{"compound": "BaVAsO6", "space_group": "P-31c", "method": "MS0", "cell volume per atom [A^3/atom]": 13.9}